Calculated properties

Within ωB97M-V/SMD//B3LYP-D4 with no outer waters, [TeO(H3SiO4)2(OH)3]⁻(aq) (octahedral, singlet, ligand bound by 2 O, protonated at O ×6; ligand, in any protonation state: silicate) is found to have a HOMO energy of -10.619 eV, a LUMO energy (may be a diffuse state) of -0.209 eV, a continuum solvation energy of -326.8 kJ/mol and a dipole moment (about the center of mass) of 5.83 D.
Within RPBE, Sn_n (n = 3) on O-precovered W(110) (½ ML O in threefold hollows, 2×1 periodicity) (unreacted with the surface) (remark: the same calculation in r2SCAN+rVV10 missed its lab check) is found to have an energy of the heaped or upright form less the flat-lying form of 0.56 eV.
Within r²SCAN, Ge at the Rh(111)/TiN(111) coincidence interface with N-terminated TiN (substituting on the most open Rh site, one solute atom per 1.00 nm², matched at 16:13 surface cells, rotated by 13.9°, TiN strained by -0.4% and -0.4%) (remark: not checked against measurements; an idealized interface, with no sites tried inside the TiN) is found to have a segregation energy from a substitutional site in bulk Rh (negative if bound) of -0.12 eV.
an O vacancy near the interface of orthorhombic Hf0.5Zr0.5O2(100) on amorphous Al2O3 (5.1 Å into the amorphous Al2O3 from interface 1, at a site bonded to 3 Al) was studied in HSE (remark: one site in one model; a nearby site is lower; a lower state of another sort isn't counted; a lower structure may be missing; this method missed its lab check; includes rebonding), where its mass-weighted displacement ΔQ between the charge states (+2/0) equals 9.9 amu^½ Å.
Within GGA-PBEsol, perovskite CaTiO3 with 1 Zn for Ti and 2 La for Ca in 8 formula units (lowest arrangement found, stress-free, space group P1, pseudocubic axes a ≤ b ≤ c, single domain at 0 K and fixed strain) (remark: the same calculation in r2SCAN+rVV10 missed its lab check; the perovskite cell's tilts and polarity may come from its cation order; the cell is polar, so this may be a frozen ferroelectric's response; r2SCAN+rVV10 overestimates undoped CaTiO3's permittivity) is found to have a mean static permittivity of 123, a static permittivity along a of 208, a static permittivity along b of 88.2 and a static permittivity along c of 72.8.
a shorted capacitor of polar (Pca21) Hf0.5Zr0.5O2 (001) between Cr(110) electrodes (8 cation planes thick, ordered alloy, bcc Cr strained to fit the film, abrupt single-domain model, polarization counted from cubic fluorite, polarized from bottom to top, with one O moved from the film's outermost layer into the electrode at the bottom interface, one per 79 Å², neutral cell, planes counted from the interface that the polarization points away from) was studied in r2SCAN+rVV10 (remark: not checked against measurements; the electrode is strained by up to 5.4%), where its mean cation Bader charge in cation plane 7 equals 2.67 e and its mean cation Bader charge in cation plane 8 equals 2.27 e.
The C(Se) defect in ordered ZnSe0.25S0.75 (No. 215) (an ordered alloy) was studied in r2SCAN with HSE06 band edges (remark: a charge may not be stable; an unsure finite-size correction; the host's gap may be too narrow), where its transition level above valence band (+4/+3) equals 0.05 eV and its transition level below conduction band (+4/+3) equals 2.98 eV.
Within r2SCAN on HSE06 geometries, the Ga(As)–N(As) pair in GaAs (charge -1, spin 1/2, about C1 symmetry, nucleus: N with 4 Ga at 2.03 to 2.07 Å, part of the defect, 3.96 Å from the atom with the most spin) is found to have a quadrupole coupling eQVzz/h of ¹⁴N of -0.57 MHz and a net spin on the atom (in its Voronoi cell) of -0.001 electrons.
Within r²SCAN, an H atom (neighbours Ga at 1.59 Å (which has 3 O), Zn at 1.92 Å (3 O); nearest O at 2.46 and 2.69 Å) at an O vacancy holding one H (charge +1; as H on metal; the missing O was bonded to 2 Ga and 1 Zn; nearest metals Ga at 1.9 Å, Zn at 2.0 Å, Ga at 2.5 Å, Ga at 2.5 Å and Zn at 3.5 Å) in amorphous Ga-Zn oxide (Ga:Zn = 2:1) (remark: such values missed their lab check, which had only other elements; a learned potential made the glass; includes a lasting rearrangement of the glass) is found to have a quadrupole coupling C_Q of ²H of 0.071 MHz and a field-gradient asymmetry η of 0.22.
Within r2SCAN-D4//ωB97X-D3(BJ), the gas-phase conversion of MoO2Br2 to MoO2(PH2)Br via protonolysis by PH3 with release of HBr (remark: the same calculation in ωB97M-V missed its lab check on transition metals' reaction enthalpies) is found to have a reaction enthalpy at 298 K of 86.8 kJ/mol.
A Ga atom (bonded to 4 O; 3.41 Å from the defect) at interstitial H (charge +1; as a hydroxyl; nearest metals Ga at 2.4 Å, Ga at 2.6 Å, In at 2.7 Å, Ga at 2.8 Å and Ga at 3.0 Å) in amorphous In-Ga-Zn-O (In:Ga:Zn = 2:3:1) was studied in r²SCAN (remark: such values missed their lab check; a learned potential made the glass), where its quadrupole coupling C_Q of ⁷¹Ga equals -19.7 MHz and its field-gradient asymmetry η equals 0.54.
The B(Ga)–Fe(Ga) pair in GaN (charge +1, spin 3, about C1 symmetry, nucleus: Ga with 4 N at 1.93 to 1.94 Å, 4.49 Å from the atom with the most spin) was studied in PBEsol on HSE06 geometries (remark: a state with opposed spins is lower; not HSE06's ground state; the isotropic part lacks core polarization), where its isotropic ⁶⁹Ga hyperfine coupling a equals -13.3 MHz and its axial ⁶⁹Ga hyperfine coupling b (A∥ = a + 2b) equals 0.41 MHz.
Within ωB97X-D3(BJ), the gas-phase abstraction Ru(cymene)(chd) + CH3 → Ru(cyclo[CH2CHCHCHCHCH])(cymene) + CH4 (chd: 1,3-cyclohexadiene, cymene: p-cymene) is found to have an activation entropy at 298 K and 1 bar (from separated reactants, doublet path) of -145.0 J/(mol K) and a zero-point contribution to the activation enthalpy (from separated reactants, doublet path) of -2.9 kJ/mol.
A surface Co atom (bonded to 9 Co, and to W of the adsorbate; 0.2 Å below the adsorbate-free surface's top heavy atom) beside reacted WCl6 (split into Cl4W (on Co) and 2 × Cl (on Co)) on bare Co(0001) slab (coverage 1.19 per nm²) was studied in RPBE ΔSCF on r2SCAN+rVV10 geometries (remark: its lab check passed, but had no case like this; other products may be lower; about the mean of a spin-split line), where its core-level Co 2p3/2 binding-energy shift (relative to the substrate's own line) equals 0.34 eV.
The Be(Si) defect in RhSi (No. 62) was studied in RPBE on r2SCAN geometries (remark: not checked against measurements), where its solution energy (against bulk Be and bulk Si) equals 1.04 eV.
Within rev-vdW-DF2, Ni(cyclo[CCHCHCHCH])Cp adsorbed on Al-terminated Ni2Al3(10-11) (remark: this method missed its lab check) is found to have a formation energy (against Ni(s), CH4(g) and H2(g)) of 9.04 eV.
the gas-phase conversion of SiHCl3 to SiHBrCl2 via protonolysis by HBr with release of HCl was studied in ωB97X-D3(BJ), where its activation entropy at 298 K and 1 bar (from separated reactants, singlet path) equals -133.1 J/(mol K) and its zero-point contribution to the activation enthalpy (from separated reactants, singlet path) equals -0.5 kJ/mol.
A Hf atom (bonded to 1 H at 2.02 Å and 7 O at 2.07 to 2.29 Å; bonded to the added H; 3.7 Å into the orthorhombic Hf0.5Zr0.5O2 from the interface) at interstitial H (charge -1; 4.2 Å into the orthorhombic Hf0.5Zr0.5O2 from the interface) in a stack of amorphous SiO2 with an orthorhombic Hf0.5Zr0.5O2(100) overlayer was studied in HSE06 ΔSCF (remark: atoms' shifts narrowly missed their lab check; one small model of the interface; the alloy is an ordered stand-in; the frozen core made Hf's shifts 21% too large in test molecules), where its core-level Hf 4f binding-energy shift (relative to the same atom without the defect) equals -0.32 eV.
The F(O)–Ti(Hf) pair in zircon-type HfSiO4 (charge +1, atom: F with 1 Si at 1.66 Å and 1 Hf at 2.22 Å, part of the defect) was studied in r2SCAN ΔSCF (remark: such values missed their lab check, which had only other elements), where its core-level F 1s binding-energy shift (relative to F on O's site at charge +1) equals -0.26 eV, its initial-state part of the F 1s shift (relative to F on O's site at charge +1) equals -0.32 eV and its final-state (screening) part of the F 1s shift (relative to F on O's site at charge +1) equals 0.06 eV.
An O atom (bonded to 2 In and 1 Ga; 3.61 Å from the defect) at interstitial H (charge +1; as a hydroxyl; nearest metals Ga at 2.3 Å, Ga at 2.5 Å, Ga at 2.6 Å, Ga at 3.0 Å and Ga at 3.2 Å) in amorphous indium-gallium oxide (1:5 In:Ga) was studied in LAK on r2SCAN geometries (remark: such values missed their lab check; a learned potential made the glass; the sign means little, as η is near 1), where its quadrupole coupling C_Q of ¹⁷O equals -4.71 MHz.
Within HSE06//r2SCAN+rVV10, initially clean amorphous Al2O3 with 2.7 O atoms per nm² replaced by S (1.11 nm² cell) (remark: a rebuilt layer, which a real surface needn't reach; one patch of a glass that a learned potential made) is found to have a highest occupied level of the slab's upper half (relative to vacuum) of -7.57 eV and a lowest unoccupied level of the slab's upper half (relative to vacuum) of -3.37 eV.
Within BEEF-vdW on rev-vdW-DF2 geometries, an ordered monolayer of the alcohol C4H10O (R-OH → RO* + ½ H2, R = butyl) on adsorbate-free Mo(110) surface (remark: not checked against measurements; a small difference, which magnifies errors) is found to have a reaction energy per added molecule (on going from 3.58 to 4.09 per nm², negative if favourable) of -1.3 eV and a reaction energy per added molecule (on going from 4.09 to 4.77 per nm², negative if favourable) of -1.0 eV.
The adsorbed product of the step ZrCp(NMe2)3 → Zr(C5H5)(NMe2)2* + NMe2* on bare TiN (100) substrate (coverage 0.86 per nm²) was studied in r2SCAN on r2SCAN+rVV10 geometries (remark: the program warned about the relaxation's electronic state; the product may have lower forms), where its work function with the adsorbate equals 2.49 eV.
Within r²SCAN, the 3C polytype of SiC (F-43m) in which thallium substitutes for 1.56% of the silicon atoms (7.6×10²⁰ dopants per cm³) (periodic array of neutral dopants, at the undoped r2SCAN lattice, no spin-orbit coupling) (remark: not checked against measurements; its carriers are neither clearly free nor bound; the valence band edge is ill-defined) is found to have a shift on doping of the lowest level into which the valence band edge splits (majority spin) of -0.184 eV, a spectral weight of the lowest level into which the valence band edge splits (majority spin) of 50 %, a shift on doping of the second-lowest level into which the valence band edge splits (majority spin) of 0.191 eV and a spectral weight of the second-lowest level into which the valence band edge splits (majority spin) of 47 %.
The reaction O-H* + AlMe3 → O-AlMe2* + CH4 (first ligand exchange) on α-quartz SiO2(10-10) with 7.6 vicinal silanols per nm² (1.31 nm² cell) was studied in ωB97M-V//r2SCAN+rVV10 with a CCSD(T) cluster correction (remark: r2SCAN+rVV10 missed its lab check on barriers), where its activation barrier (from the adsorbed state) equals 0.66 eV, its transition-state energy (relative to the separated reactants) equals -0.49 eV and its reverse barrier (from the adsorbed products) equals 2.51 eV.
A Zn atom (bonded to 4 O; 3.79 Å from the defect) at an O vacancy (charge 0; the missing O was bonded to 1 Ga and 2 Zn; nearest metals Ga at 1.5 Å, Zn at 1.5 Å, Zn at 1.8 Å, Ga at 3.1 Å and Zn at 3.2 Å) in amorphous gallium-zinc oxide (1:5 Ga:Zn) was studied in r²SCAN (remark: not checked against measurements; a learned potential made the glass; with the core hole its sign may differ), where its initial-state Zn 1s binding-energy shift (relative to its element's mean in the defect-free film) equals -0.07 eV and its initial-state Zn 1s binding-energy shift (relative to the same atom without the defect) equals -0.04 eV.
Within HSE06 on r2SCAN geometries, a Ga atom (bonded to 5 O at 1.83 to 2.19 Å) in amorphous In-Ga oxide (In:Ga = 2:1) (defect-free, quenched sample 7) (remark: such values missed their lab check; a learned potential made the glass; the sign means little, as η is near 1) is found to have a quadrupole coupling C_Q of ⁷¹Ga of 12.4 MHz.
the SnCl3 + GeH3Cl abstraction channel of the gas-phase SnCl4 + GeH3 reaction was studied in ωB97X-D3(BJ), where its Sn-Cl distance (reacting bond in the first reactant) equals 2.28 Å, its Sn-Cl Mayer bond order (reacting bond in the first reactant) equals 1.04 and its Hirshfeld charge on the Sn in the first reactant equals 0.56 e.
A surface O atom (bonded to H and 2 Ti; 1.3 Å below the adsorbate-free surface's top heavy atom) beside intact adsorbed SiCl4 on hydroxylated (001) surface of anatase TiO2 with 4.7 terminal OH groups per nm² (coverage 0.78 per nm²) was studied in r2SCAN+rVV10 (remark: the real surface's full reconstruction is left out), where its bond length O-H equals 0.97 Å, its shortest bond length O-Ti equals 1.90 Å and its longest bond length O-Ti equals 2.15 Å.
The bound P–vacancy pair, with the vacancy on the C site, in AlTi2C (No. 194) (P next to 6 Ti, including the vacancy's formation, P taken from PH3 with release of H2, removed C referred to the pure element) was studied in RPBE on rescaled r2SCAN geometries (remark: not checked against measurements), where its solution energy (without zero-point energy) equals 1.22 eV and its solution energy (with zero-point energy from r2SCAN) equals 1.08 eV.
The band of the antisymmetric N-H stretch of hydrogen-bonded NH2 bonded to Ru and Si (one mode per cell) at the reacting site after the step Ru(dmbd)(CO)3 → Ru(dmbd)(CO)2* + CO (dmbd = 2,3-dimethylbutadiene) on (0001) face of beta-Si3N4 carrying 6.0 NH2 sites and 6.0 NH sites per nm² (1.5 nm² cell) was studied in rev-vdW-DF2 (remark: such values missed their lab check in r2SCAN+rVV10; the product may have lower forms), where its harmonic wavenumber equals 3370 cm-1.
the exit-channel complex of the gas-phase MoO2Br2 + In(CH3)3 → MoO2(CH3)Br + In(CH3)2Br ligand exchange (singlet) was studied in ωB97X-D3(BJ), where its In-Br distance (bond that the reaction forms) equals 2.64 Å and its In-Br Mayer bond order (bond that the reaction forms) equals 0.46.